Simulation summary

HSE06 hybrid DFT run on MgBeSe2 in Cm, neutral Se vacancy (next to 2 Be), 48-atom cell finished: mean outward shift of the defect site's first shell of neighbours = 0.166 Å, largest shift of a host atom = 0.513 Å
r2SCAN meta-GGA run on Ba2Pt3PdZn4 in P-4m2, neutral Zn vacancy (site 3 of 3), 30-atom cell finished: mean outward shift of the defect site's first shell of neighbours = -0.060 Å, largest shift of a host atom = 0.484 Å